Computed values

reaction Ni(iPr-dad)2(g) + 1/2 Si2Cl6(g) + 7/2 H2(g) → NiSi(s) + 4 CH3CCH(g) + 2 C2H4(g) + 3 HCl(g) + 4 NH3(g), iPr-dad: 1,4-diisopropyl-1,4-diazabutadiene | rev-vdW-DF2 (remark: this method missed its lab check, putting depositions too far uphill) | electronic contribution to the reaction energy: 9.46 eV | free energy of reaction, ΔG<sub>r</sub>, at 200 °C and a partial pressure of 1 bar for each gas: 2.28 eV | free energy of reaction, ΔG<sub>r</sub>, at 300 °C and a partial pressure of 1 bar for each gas: 0.86 eV | free energy of reaction, ΔG<sub>r</sub>, at 400 °C and a partial pressure of 1 bar for each gas: -0.55 eV
amorphous In-Ga-Zn oxide (In:Ga:Zn = 1:3:6), O atom (bonded to 1 In and 2 Zn; 3.17 Å from the defect) at interstitial H (charge -1; as a hydroxyl; nearest metals Zn at 2.6 Å, Zn at 2.7 Å, Zn at 2.9 Å, Ga at 3.0 Å and In at 3.2 Å) | LAK on r2SCAN geometries (remark: such values missed their lab check; a learned potential made the glass; it may ionize in a larger cell; metals trap two of the electrons, and in HSE06 such forms are almost never as stable as charge +1) | C_Q(¹⁷O): 4.26 MHz
reaction WOCl4(g) + 3 SiH(CH3)3(g) → W(s) + 5/2 SiCl(CH3)3(g) + 1/2 SiCl3CH3(g) + CO(g) + 3 H2(g) | RPBE//rev-vdW-DF2 (remark: this method missed its lab check, putting depositions too far uphill) | electronic contribution to the reaction energy: 0.23 eV | free energy of reaction, ΔG<sub>r</sub>, at 200 °C and a partial pressure of 1 bar for each gas: -1.82 eV | free energy of reaction, ΔG<sub>r</sub>, at 300 °C and a partial pressure of 1 bar for each gas: -2.17 eV | free energy of reaction, ΔG<sub>r</sub>, at 400 °C and a partial pressure of 1 bar for each gas: -2.53 eV
pristine p(2×2)-reconstructed Ge(100) with buckled dimers, intact adsorbed TiCl4, coverage = 0.78/nm2 | r2SCAN on r2SCAN+rVV10 geometries | adsorbate-induced VL shift vs. the surface before adsorption: 0.49 eV
Cl/Si<sub>0.5</sub>Ge<sub>0.5</sub>(100)-(2×1) at a coverage of one Cl on each dimer atom, etch step (*Ge)(*Si)SiCl2 + HCl(g) → (*Ge)SiCl3 + *SiH (HCl breaking the Si-Si back bond; once the site has reacted with 1 HCl), simulation cell of 1.22 nm² | r2SCAN+rVV10 (remark: includes the strain of a crowded layer; one random arrangement of the alloy; other bonds change too) | ZPE correction to E<sub>a</sub> (adsorbed state → TS): -0.07 eV | zero-point vibrational energy (ZPVE) contribution to the transition state energy relative to isolated reactants: -0.05 eV | ΔZPE of reaction, from isolated reactants to product: 0.07 eV
gas-phase ligand-exchange reaction SnCl<sub>4</sub> + SiF<sub>4</sub> → SnCl<sub>3</sub>F + SiClF<sub>3</sub> | transition-state theory with Eckart tunneling on ωB97M-V//ωB97X-D3(BJ) (remark: not checked against measurements) | high-pressure-limit log₁₀(reaction efficiency per collision) at 100 °C: -21.7 | high-pressure-limit log₁₀(reaction efficiency per collision) at 200 °C: -18.1 | high-pressure-limit log₁₀(reaction efficiency per collision) at 300 °C: -15.7 | high-pressure-limit log₁₀(reaction efficiency per collision) at 400 °C: -14.0
amorphous GaZnO_x (Ga/Zn = 1/2), Ga atom (bonded to 4 O; 2.12 Å from the defect) at an O vacancy with one H 4.0 Å away (charge -1; as H on metal; the missing O was bonded to 1 Ga and 2 Zn; the metals nearest to the vacant site are Zn at 1.4 Å, Zn at 1.7 Å, Ga at 2.1 Å, Ga at 3.1 Å and Zn at 3.2 Å) | DFT (r2SCAN) (remark: such values missed their lab check; a learned potential made the glass; metals trap two of the electrons, and in HSE06 such forms are almost never as stable as charge +1) | ⁷¹Ga C_Q: 35.7 MHz | asymmetry η<sub>Q</sub> of the quadrupole coupling tensor: 0.43
gas-phase ligand exchange Hf(N(CH3)2)3Cp + SiH2Cl2 → Hf(N(CH3)2)2CpCl + SiH2ClN(CH3)2 | ωB97X-D3(BJ) | S(products) − S(reactants) at 298 K and 1 bar: 4.1 J/(mol K) | zero-point energy correction to the reaction enthalpy: 5.2 kJ mol⁻¹
CH<sub>2</sub>CHCCH adsorbate on the Si/Ti-terminated Ti<sub>5</sub>Si<sub>3</sub>(0001) facet | detailed balance with unit sticking on rev-vdW-DF2 (remark: this method missed its lab check on binding energies; the program warned about an electronic state) | log10 k<sub>des</sub>(200 °C) in s⁻¹: -30.3 | log10 k<sub>des</sub>(300 °C) in s⁻¹: -21.7 | log10 k<sub>des</sub>(400 °C) in s⁻¹: -15.7
amorphous InGaO_x (In/Ga = 1/5), O atom (bonded to 3 Ga; 1.68 Å from the defect) at interstitial H (charge +1; as a hydroxyl; nearest metals Ga at 2.5 Å, Ga at 2.6 Å, In at 2.8 Å, Ga at 2.8 Å and Ga at 2.8 Å) | HSE06 on r2SCAN geometries (remark: such values missed their lab check; a learned potential made the glass; includes a lasting rearrangement of the glass) | C_Q(¹⁷O): 3.38 MHz
diffusion of the Si self-interstitial along the coincidence interface of B20 CoSi(001) with bcc Ta(110), 6:15 surface unit cells, twist angle 1°, in-plane strain in Ta of 2.7% and -3.2% | DFT (r2SCAN) (remark: this method missed its lab check; an idealized interface; the host has moments that may be an artifact; not relaxed in its magnetic state; r2SCAN probably overstates its magnetism; the interface was relaxed in a higher electronic state) | diffusion barrier along [100]: 1.71 eV | diffusion barrier along [010]: 1.71 eV
cubic diamond (C), magnesium–sulfur defect pair (MgC–SC), most stable configuration of each charge state | hybrid DFT (HSE06) (remark: the spin is unsure) | thermodynamic transition level ε(+2/+1) relative to the valence band maximum at a hydrostatic volumetric strain of -1.5%: 0.200 eV | thermodynamic transition level ε(+2/+1) relative to the valence band maximum at a hydrostatic volumetric strain of +1.5%: 0.310 eV | E<sub>v</sub>-referenced +2/+1 charge-state transition energy at -2% biaxial strain in the (001) plane, most favourable orientation: 0.019 eV | E<sub>v</sub>-referenced +2/+1 charge-state transition energy at +2% biaxial strain in the (001) plane, most favourable orientation: 0.135 eV | defect level E(+2/+1) − E<sub>v</sub> in the most stable orientation, uniaxially stressed along [110] to -1% strain: 0.130 eV | defect level E(+2/+1) − E<sub>v</sub> in the most stable orientation, uniaxially stressed along [110] to +1% strain: 0.182 eV